DFT results

| Crystal | Symmetry | System | Method | Result |
|---|---|---|---|---|
| rhombohedral CsNbF₆ (112̄0) surface | No. 148 | 4.0 Å film | PBEsol | mean distance to the nearest neighbour 2.027 Å; distance between the film's outermost nuclei 2.654 Å; shortest distance between two atoms 1.902 Å |
| tetragonal ordered PbS₀.₅Se₀.₅ (100) surface | No. 129 | 4.3 Å film | PBEsol | mean distance to the nearest neighbour 2.757 Å; distance between the film's outermost nuclei 2.134 Å; shortest distance between two atoms 2.707 Å |
| trigonal Ga₂AlPAs₂ (112̄0) surface | No. 156 | 7.9 Å film | PBEsol | mean distance to the nearest neighbour 2.388 Å; distance between the film's outermost nuclei 6.591 Å; shortest distance between two atoms 2.329 Å |
| tetragonal CuSnO₂ | No. 99 | 2D form, 2 layers | PBE+D3(BJ) | mean distance to the nearest neighbour 2.024 Å; height between the outermost atoms 5.922 Å; mean spacing of the layers 4.367 Å |
| m-ZrO₂ (010) surface | - | 5.2 Å film | PBEsol | mean distance to the nearest neighbour 1.973 Å; distance between the film's outermost nuclei 4.141 Å; shortest distance between two atoms 1.925 Å |
| CsK3Cl4 | R-3m | (11-20) surface, 11.6 Å film | PBE | mean distance to the nearest neighbour 3.154 Å; distance between the film's outermost nuclei 9.802 Å; shortest distance between two atoms 3.066 Å |
| monoclinic PbSiGe₂ (010) surface | No. 8 | 4.2 Å film | PBE | mean distance to the nearest neighbour 2.488 Å; distance between the film's outermost nuclei 3.291 Å; shortest distance between two atoms 2.383 Å |
| hexagonal MoAl₅ (101̄0) surface | No. 182 | 12.7 Å film | PBEsol | mean distance to the nearest neighbour 2.681 Å; distance between the film's outermost nuclei 11.31 Å; shortest distance between two atoms 2.581 Å |